GaAuTe2 [No. 164] by optB88-vdW => near-Fermi-level density of states (DOS, window half-width ≈ 0.2 eV) 0.529 states/eV per atom, average Fermi velocity 6.487 10⁵ m/s
Ru6CN2 [No. 149], at the lattice parameters of Ta6CN2 by DFT-PBEsol => near-Fermi-level density of states (DOS, window half-width ≈ 0.2 eV) 1.328 states/eV per atom
Sn4AuIn4Ag [No. 5], (010) biaxial strain, ε = +2.4% by PBEsol+D3(BJ) (remark: doubtful) => near-Fermi-level density of states (DOS, window half-width ≈ 0.2 eV) 0.535 states/eV per atom
HfSrPb2O6 [No. 225], at the lattice parameters of Pb2SrIrO6 by DFT-PBEsol => near-Fermi-level density of states (DOS, window half-width ≈ 0.2 eV) 1.072 states/eV per atom
Sn2Cu3Ag3 [No. 6], (100) biaxial strain, ε = -2% by DFT-PBEsol => near-Fermi-level density of states (DOS, window half-width ≈ 0.2 eV) 0.273 states/eV per atom, ΔE vs. the undeformed cell 5.672 meV/atom, avg. in-plane stress (+ = tension) -2.995 GPa
NbFeBa2O6 [No. 123], 7.5 GPa by r²SCAN+rVV10 => near-Fermi-level density of states (DOS, window half-width ≈ 0.2 eV) 0.134 states/eV per atom, spin polarization near EF -46.38 %, largest local magnetic moment (spin contribution) 3.787 μ_B
CuSr2O2Br2 [No. 139], (100) biaxial strain, ε = -2.4% by PBE+D4 => near-Fermi-level density of states (DOS, window half-width ≈ 0.2 eV) 0.135 states/eV per atom, ΔE vs. the undeformed cell 6.036 meV/atom, avg. in-plane stress (+ = tension) -2.147 GPa
Co5IrMoTa [No. 38], (001) biaxial strain, ε = +3% by DFT-PBEsol => near-Fermi-level density of states (DOS, window half-width ≈ 0.2 eV) 0.900 states/eV per atom, spin polarization near EF 3.20 %, largest local magnetic moment (spin contribution) 0.759 μ_B
Ga2NAs [R3m] by DFT (LDA) => near-Fermi-level density of states (DOS, window half-width ≈ 0.2 eV) 0.133 states/eV per atom
PdPtCo2O4 [C2/m], +3% biaxial strain in the (100) plane by DFT-PBEsol => near-Fermi-level density of states (DOS, window half-width ≈ 0.2 eV) 0.188 states/eV per atom, avg. in-plane stress (+ = tension) 10.94 GPa
ordered Ba0.5Sr0.5RuO3 [No. 123], (001) biaxial strain, ε = -3% by WC => near-Fermi-level density of states (DOS, window half-width ≈ 0.2 eV) 0.729 states/eV per atom
MgY2NiAg [Cmmm] by BLYP (remark: doubtful) => near-Fermi-level density of states (DOS, window half-width ≈ 0.2 eV) 0.722 states/eV per atom